We ran HSE06+D3 on (As2)(S6)2(As4O6)2 (space group R-3m, rhombohedral) and found that its net spin moment is 0.00 μ_B/atom.
We ran r2SCAN on ordered Nb3Sn0.25Ge0.75 (space group P-1, triclinic) and found that its volume per atom is 18.0 Å³ per atom.